DFT results

| Formula | Space group | Case | Functional | Result |
|---|---|---|---|---|
| Pt$_{5}$Au$_{4}$ | I4/mmm, No. 139 | - | r2SCAN meta-GGA | enthalpy of formation 0.05 eV/atom |
| Li$_{2}$Zn$_{2}$W$_{2}$O$_{9}$ | P-3c1, No. 165 | - | r2SCAN+rVV10 | net magnetic moment μ 0.00 μB/atom |
| KPt$_{2}$S$_{3}$ | R-3m, No. 166 | temperature: 300, mass of: K, mass: 7.0 | Boltzmann equation in the hybrid HSE06, with K's mass set to 7 | direction-averaged lattice thermal conductivity κ$_{lat}$ at 300 K from the HSE06 phonon BTE with one element's atomic mass altered 8.04 W/m-K; lattice thermal conductivity along the most conductive direction at 300 K from the Boltzmann transport equation (HSE06, atomic mass of one element changed) 11.67 W/m-K; lattice thermal conductivity along the least conductive direction at 300 K (BTE, HSE06, atomic mass of one element changed) 0.77 W/m-K; phonon thermal conductivity anisotropy (highest/lowest direction) at 300 K from the Boltzmann equation in HSE06, with mass substitution on one element 15.25; average isotopically pure lattice thermal conductivity at 300 K (BTE, HSE06, atomic mass of one element changed) 8.08 W/m-K; mean relative phonon linewidth at 300 K (BTE, HSE06, one element's mass changed) 1.80 % |
| kesterite AgCuZnSnSe$_{4}$ | - | - | HSE06+D3 | enthalpy of formation -0.44 eV/atom |
| Li$_{2}$GeTe$_{3}$ | Cmc2$_{1}$, No. 36 | - | strained cells' stresses (r2SCAN) | longitudinal modulus M passed to AMSET 36 GPa |
| Cd$_{2}$SnSiP$_{4}$ | I-4, No. 82 | - | r2SCAN meta-GGA | computed bandgap 1.55 eV |
| CuCd$_{2}$GaTe$_{4}$ | I-4, No. 82 | - | r2SCAN meta-GGA | enthalpy of formation -0.45 eV/atom |
| Sc$_{2}$WC$_{2}$ | C2/m, No. 12 | spin-orbit: if heavy | Eliashberg theory (on r2SCAN's linear response, with PBEsol's spin-orbit correction) | superconducting transition temperature from isotropic Eliashberg theory 1.0 K; anisotropic Migdal–Eliashberg critical temperature T$_{c}$ (r²SCAN, SOC-corrected where applicable) 1.0 K; electron-phonon coupling constant λ 0.44; logarithmic average phonon frequency ω$_{log}$ in r2SCAN, including any spin-orbit correction 28.1 meV; γ (r2SCAN, with SOC correction if any) 6.82 mJ/(mol K²); clean-limit London penetration depth (r2SCAN, with any spin-orbit correction) 82 nm |